Simulation summary

AB-type thermal ALD of NiSi (A = Ni(acac)2, B = SiH3CH3) on the Ni,Si-terminated NiSi(111) surface, doses: 10 Pa for 2 s then 100 Pa for 10 s, with 5 s purges, acac: acetylacetonate by a mean-field microkinetic model on RPBE//rev-vdW-DF2 (worse than guessing on published processes) (remark: this model missed its lab check; growth from the precursor alone may be false; the model has no sink for the precursor's carbon, so any that stays limits growth; saturation is unsure, as dense layers rebuild the surface; no growth of NiSi; that may be false, as this functional puts deposition too far uphill) => net Ni growth per cycle at 100 °C 0.00 atoms/nm², net Si growth per cycle at 100 °C 0.00 atoms/nm², net Ni growth per cycle at 200 °C 0.00 atoms/nm², net Si growth per cycle at 200 °C 0.00 atoms/nm²
thermally driven ALD of NiSi2 on (111)-oriented, Si-terminated NiSi2 with the pulse sequence Ni(CH2CHCH2)Cp → Si3H8, doses: 10 Pa for 2 s then 100 Pa for 10 s, with 5 s purges by a mean-field microkinetic model on r²SCAN+rVV10//rev-vdW-DF2 (worse than guessing on published processes) (remark: this model missed its lab check; growth from the precursor alone may be false; the model has no sink for the precursor's carbon, so any that stays limits growth; self-limited growth; the amount may depend on the film's assumed reach) => net Ni growth per cycle at 200 °C 10 atoms/nm², net Si growth per cycle at 200 °C 20 atoms/nm²
thermal ALD of Ni2Si on Ni-terminated δ-Ni2Si(100) (axes b < a < c) from NiCp(NO), then SiH4, then H2, doses: 10 Pa for 2 s then 100 Pa for 10 s then 100 Pa for 10 s, with 5 s purges by a mean-field microkinetic model on optB88-vdW//rev-vdW-DF2 (worse than guessing on published processes) (remark: this model missed its lab check; the precursor already loosens a ligand as it lands; the model has no sink for the precursor's carbon, so any that stays limits growth; saturation is unsure, as dense layers rebuild the surface; self-limited growth, off the film's composition, with solid Si3N4 favoured) => net Ni growth per cycle at 100 °C 2.1 atoms/nm², net Si growth per cycle at 100 °C 4.2 atoms/nm²